DFT results

formula & symmetry & system & method & remark & result \\
\hline
YPd$_5$Al$_2$ intermetallic & I4/mmm, #139 & P = 20 GPa & DFT-HSE06 & - & density of states within about 0.2 eV of the Fermi energy 0.177 states/eV per atom \\
C18H10Cl2O2S2 & P-1 & at 1 GPa & r²SCAN+D3(BJ) & doubtful & average electron effective mass 5.04 m_e \\
GaIn$_3$N$_3$Sb & P3m1, #156 & +1% [0001] uniaxial strain & rev-vdW-DF2 & - & average volume per atom 18.7 A^3/atom \\
NaLiSnF6 & P312 & - & DFT-PBEsol & - & average electron effective mass 0.72 m_e \\
MgZrIrAl & F-43m & - & WC & - & bulk modulus B 149 GPa \\
Hg4SSe2Te & R3m & +0.75% biaxial strain in the (10-10) plane & DFT-r2SCAN & doubtful: the k-mesh, or the interpolation on it, may be too coarse & shortest bond length from Te to its first coordination sphere 2.793 Å \\
MgTaRh2 & P4/mmm & - & DFT-HSE06 & doubtful: it relaxed to a cell whose proportions differ from the given one's by over 8% & density of states within about 0.2 eV of the Fermi energy 0.468 states/eV per atom; Fermi-surface average of v$_F$ 5.024 10⁵ m/s; elastic constant C$_{11}$ 194.9 GPa; elastic constant C$_{12}$ 243.4 GPa; elastic constant C$_{13}$ 103.1 GPa; elastic constant C$_{33}$ 210.5 GPa \\
Sr$_3$LiPd$_3$ intermetallic & Cmcm, #63 & shear strain of +1.8% between the [010] and [100] directions & DFT-r2SCAN & - & density of states within about 0.4 eV of the Fermi energy 0.404 states/eV per atom; strain-induced change in total energy 0.578 meV/atom; shearing stress (τ) 0.407 GPa \\